Calculations on Al-doped m-ZrO2 (P21/c), 12.5 cat% Al, with 3.12% compensating O vacancies (Zr28Al4O62 SQS supercell, one configuration, matched to the polar phase's (001) plane at -2% biaxial strain, own lowest-energy orientation) with r2SCAN+rVV10 (remark: not checked against measurements) yield a calculated band gap (counting any defect levels) of 4.11 eV.

With BEEF-vdW on rev-vdW-DF2 geometries, we obtain for an ordered monolayer of the carboxylic acid C19H38O2 (R-COOH → RCOO* + ½ H2, R = octadecyl) on bare TiN(100) (3.2 molecules per nm², 2 per cell) (remark: not checked against measurements) a monolayer formation energy per molecule from the uncoated substrate and the vapor (negative values favorable) of -3.20 eV and a bare-substrate work function of 3.15 eV.